Simulation summary

hydrogenated amorphous silicon (a-Si:H) containing 10% hydrogen (H₁₂Si₁₀₈ supercell), reaction Si-Si + HCl → Si-Cl + H-Si of one molecule with one Si-Si bond, at one 2.41 Å bond picked as typical, with the attacked Si bonded to 4 Si, and the leaving Si to 4 Si at angles of 90°, 107° and 118° to the bond, in the product | r2SCAN+rVV10 (remark: a learned potential made the glass) | distance from the attacked Si to the leaving Si: 3.52 Å | distance from the attacked Si to the molecule's Cl: 2.11 Å | distance from the molecule's Cl to the transferred H: 4.47 Å | distance from the leaving Si to the transferred H: 1.51 Å
SiH₂Cl₂* → SiHCl₂* + H* elementary reaction on Si-terminated CoSi₂ ((111) facet) with 4.0 cyclopentadienyl groups per nm² preadsorbed, in-plane cell area 1.49 nm² | harmonic transition-state theory on rev-vdW-DF2 (remark: this method missed its lab check on clean surfaces' barriers; the layer has a lower arrangement that the search missed; the layer rearranges into a higher form than its reference, and a lower one may exist) | log10 of the forward rate constant in s⁻¹ (200 °C): -1.5 | log10 of the forward rate constant in s⁻¹ (300 °C): 0.6 | log10 of the forward rate constant in s⁻¹ (400 °C): 2.1 | log10 of the reaction probability per collision from the gas (300 °C, if the layer doesn't block it): -11.6
Ta migration along the hcp Ru (112̄3)[11̄00] symmetric tilt GB | RPBE (remark: the same calculation in r2SCAN missed its lab check; may depend on the cell's width) | activation energy including any defect formation (along [1-100]): 3.04 eV | activation energy including any defect formation (along [11-2-2]): 3.04 eV | activation energy in the easiest direction minus the bulk's: -1.71 eV | activation energy in the easiest direction minus the bulk's, plus the segregation energy: -2.51 eV
antipolar HfO₂ (Pbca) with La at 12.5% of cation sites and 3.12% of O sites left vacant for charge compensation, dopants filling neighbouring cation planes sequentially, planes normal to c of the polar phase, Hf₂₈La₄O₆₂ cell at its equilibrium lattice parameters | HSE06 on r2SCAN+rVV10 geometries (remark: not checked against measurements) | computed band gap (counting any defect levels): 5.6 eV
alpha-cristobalite SiO₂ (101) surface carrying 4.9 × 10¹⁴ single silanols/cm², band of the antisymmetric deformation of CH3 bonded to O (4 modes per cell) at the reacting site after the step O-Hf(OMe)3* → O-HfH(OMe)2* + H2C=O (earlier: Hf(OMe)4 monomer binds at O-H and loses OMe as MeOH), in-plane cell area of 1.6 nm² | r2SCAN+rVV10 (remark: such values missed their lab check in r2SCAN+rVV10; the product may have lower forms) | harmonic wavenumber (intensity-weighted mean): 1487 cm-1 | harmonic wavenumber with D in place of H: 1072 cm-1
clean anatase TiO₂(101) surface, surface Ti atom (bonded to 4 O, and to N of the adsorbate; 0.9 Å below the adsorbate-free surface's top heavy atom) beside the adsorbed product of the step Hf(NMe2)3* → Hf(NMe2)2* + NMe2* (earlier: Hf(NMe2)4 dissociates at its bond to NMe2), θ = 0.86 nm⁻² | PBEsol ΔSCF on r2SCAN+rVV10 geometries (remark: its lab check passed, but had no case like this; the product may have lower forms; less sure, as electrons probably drifted into a level that the hole pulls down; less sure for a transition metal in a compound) | core-level Ti 2p3/2 binding-energy shift (relative to the substrate's own line): -0.72 eV
short-circuited TiN(111)/Al₀.₆₇Sc₀.₃₃N(0001)/TiN(111) capacitor with a wurtzite film and Ti-terminated electrodes, 8 cation layers, zigzag-chain ordered alloy, rock-salt TiN lattice-matched to the film, abrupt monodomain, interfacial electrode metal plane at the top interface substituted by Pt, polarization directed toward the top interface | RPBE on r2SCAN+rVV10 geometries (remark: not checked against measurements; the electrode is strained by up to 5.6%; an electrode reconstructed) | out-of-plane electric field in the film (negative if it opposes the polarization): 8.6 MV/cm
SiO₂/4H-SiC(112̄0) stack, Si atom (bonded to 3 O at 1.62 to 1.64 Å and 1 Si at 2.52 Å; 1.4 Å from the defect's centre; 3.1 Å into the amorphous SiO2 from the interface) at an O vacancy (charge 0; 2.2 Å into the amorphous SiO2 from the interface) in a stack | r2SCAN ΔSCF on HSE06 geometries (remark: atoms' shifts narrowly missed their lab check; one small model of the interface; the frozen core made Si's shifts 12% too large in test molecules; includes this model's interface dipole) | core-level Si 2p binding-energy shift (relative to the mean line inside the 4H-SiC without the defect): 1.81 eV
hydroxylated m-HfO₂(001) with 7.6 bridging OH/nm², band of the skeletal bend at Hf bonded to six O (mixed with the skeletal bend at Mo bonded to Cl and five O; Mo-O stretch of O bonded to two Hf and Mo; one mode per cell) at the reacting site after the step O-H* + MoO2Cl2 → O-MoO2Cl* + HCl, in-plane cell area of 1.1 nm² | r2SCAN+rVV10 (remark: the product may have lower forms; less sure, as it couples to atoms that were held) | share of the named motion in the band: 17 %
elementary step Al(CH₃)₃Cl* + * → Al(CH₃)₂Cl* + CH₃* on Rh(100) | harmonic transition-state theory on r2SCAN+rVV10//rev-vdW-DF2 (remark: the same calculation in rev-vdW-DF2 missed its lab check on barriers; further bonds break past the saddle) | log10 of the forward rate constant in s⁻¹ (200 °C): 11.6 | log10 of the forward rate constant in s⁻¹ (300 °C): 11.8 | log10 of the forward rate constant in s⁻¹ (400 °C): 11.9 | log10 of the backward rate constant in s⁻¹ (300 °C, per site at unit coverages): -1.8
sapphire (Al₂O₃), vacancy–Zn defect pair (Va_O–Zn_Al), charge +2, spin 1/2, about C1 symmetry, nucleus: O with 4 Al at 1.86 to 1.98 Å, 2.69 Å from the atom with the most spin, mean of 2 alike | HSE | net p spin on the atom (in its PAW sphere): 0.021 electrons
(NH₂ + H)/AlN(101̄0) (one Al-NH₂ bond per top Al, one N-H bond per top N), C atom (in C2H3O2, which has no bond to the surface; bonded to 3 H and C) of reacted acetic acid (split into C2H3O2 (with no bond to the surface) and H (on N)), θ = 1.08 nm⁻² | HSE06 ΔSCF on r2SCAN+rVV10 geometries (remark: not checked against measurements; other products may be lower) | core-level C 1s binding-energy shift (relative to C bonded to 3 H and C in gaseous AcOH): -2.42 eV
SrO:Ba (rock salt, 1 Ba_Sr in 16 f.u.), stress-free, space group Im-3m, pseudocubic axes a ≤ b ≤ c | r2SCAN+rVV10 (remark: this method missed its lab check) | soft-mode frequency along a: 191 cm-1 | soft-mode frequency along b: 191 cm-1 | soft-mode frequency along c: 191 cm-1 | soft-mode share of the ionic permittivity along a: 0.10 | soft-mode share of the ionic permittivity along b: 0.10 | soft-mode share of the ionic permittivity along c: 0.10
reaction Zr(N(CH3)2)3Cp(g) + 39/8 [Al(CH3)2Cl]2(g) → ZrAl3(s) + 7/2 Al(CH3)2Cp(g) + 13/4 AlCl3(g) + 3 CH3NCH2(g) + 14 H2(g) | rev-vdW-DF2 (remark: this method missed its lab check, putting depositions too far uphill) | electronic reaction energy: 17.93 eV | reaction free energy with each gas at 1 bar (200 °C): 4.97 eV | reaction free energy with each gas at 1 bar (300 °C): 2.84 eV | reaction free energy with each gas at 1 bar (400 °C): 0.70 eV
In dangling bond (backed by two As and one O) with added OH near the interface of Al2O3 on In-terminated InAs(001), 0.5 Å into InAs from its cation-terminated (001) underside, which forms interface 2 with Al₂O₃ | HISS (remark: one site in one model; a nearby site is lower; a lower state of another sort isn't counted; the site was built around H, so may be tight; a lower structure may be missing; the passivant also bonds to other atoms; not checked against measurements) | binding energy (positive if bound) relative to a free OH radical (Fermi level at the VBM of InAs): 3.05 eV | binding energy (positive if bound) relative to a free OH radical (Fermi level at mid-gap of InAs): 3.32 eV | binding energy (positive if bound) relative to a free OH radical (Fermi level at the CBM of InAs): 3.60 eV
GaAs (F-43m) at a substitutional Al doping level of 3.4×10²⁰ cm⁻³ (Ga-site dopant fraction x = 1.56%), periodic charge-neutral doping, pristine r2SCAN lattice constants | r²SCAN (remark: not checked against measurements) | computed change in the band gap from the dopants' lattice strain alone: 0.000 eV